Task: estimate the N12 result for VSnPtS₆ (No. 8).
Answer: density of states within about 0.2 eV of the Fermi level 0.463 states/eV per atom, spin polarisation near the Fermi level 84.85 % and largest spin moment on one atom 1.084 μB

Task: estimate the DFT-PBEsol result for the MoPd₄ (101̄1) surface (No. 166) (9.5 Å thick film) (remark: doubtful).
Answer: density of states within about 0.2 eV of the Fermi level 1.316 states/eV per atom

Task: estimate the hybrid DFT (HSE06) result for the Mg₃ScNi₄ (110) surface (No. 123) (10.9 Å thick film).
Answer: density of states within about 0.2 eV of the Fermi level 0.348 states/eV per atom

Q: What does optB88-vdW give for the (100) surface of WTi3Mo2C6 (C2/m) (13.7 Å film)?
A: The density of states within about 0.2 eV of the Fermi level is 0.400 states/eV per atom.

Task: estimate the rMS-RPBEl result for the VCrFeSi (110) surface (No. 216) (6.0 Å thick film) (remark: doubtful).
Answer: density of states within about 0.2 eV of the Fermi level 0.712 states/eV per atom, spin polarisation near the Fermi level -44.02 % and largest spin moment on one atom 2.789 μB

Task: estimate the DFT (r2SCAN) result for the YScIr (101̄0) surface (No. 189) (12.2 Å thick film).
Answer: density of states within about 0.2 eV of the Fermi level 0.933 states/eV per atom

Task: estimate the hybrid DFT (HSE06) result for the MnFeNi₂ (112̄0) surface (No. 160) (4.9 Å thick film) (remark: doubtful: the result may owe much to the strain of another method's geometry).
Answer: density of states within about 0.2 eV of the Fermi level 0.212 states/eV per atom, spin polarisation near the Fermi level 21.16 % and largest spin moment on one atom 4.035 μB

Task: estimate the DFT (r2SCAN) result for the Os₂B₃ (101̄0) surface (No. 194) (7.6 Å thick film).
Answer: density of states within about 0.2 eV of the Fermi level 0.303 states/eV per atom

Task: estimate the DFT-PBEsol result for a (100) thin film of ZrIrSi (about 13 Å thick, with tin in place of the outermost silicon).
Answer: density of states within about 0.2 eV of the Fermi level 0.718 states/eV per atom

Task: estimate the optB88-vdW result for the (001) surface of Sc3As2Se (Immm) (11.5 Å film).
Answer: density of states within about 0.2 eV of the Fermi level 0.533 states/eV per atom

Q: What does rMS-RPBEl give for CoSi (No. 62)?
A: The density of states within about 0.2 eV of the Fermi level is 0.264 states/eV per atom, the spin polarisation near the Fermi level is -1.91 % and the largest spin moment on one atom is 0.481 μB.

Q: What does hybrid DFT (HSE06) give for the (110) surface of La2ScZn (P4mm) (5.0 Å film)?
A: The density of states within about 0.2 eV of the Fermi level is 0.831 states/eV per atom.

Q: What does hybrid DFT (HSE06) give for a (111) thin film of Pt (with a thickness of about 9 Å)?
A: The density of states within about 0.2 eV of the Fermi level is 1.198 states/eV per atom.

Task: estimate the TM result for the PdNiSb (110) surface (No. 216) (4.1 Å thick film).
Answer: density of states within about 0.2 eV of the Fermi level 0.741 states/eV per atom

Task: estimate the hybrid DFT (HSE06) result for the Zr₆Ga₂Al (101̄0) surface (No. 189) (19.5 Å thick film).
Answer: density of states within about 0.2 eV of the Fermi level 0.922 states/eV per atom

Q: What does hybrid DFT (HSE06) give for Ir₈Ni (No. 139)?
A: The density of states within about 0.2 eV of the Fermi level is 0.826 states/eV per atom.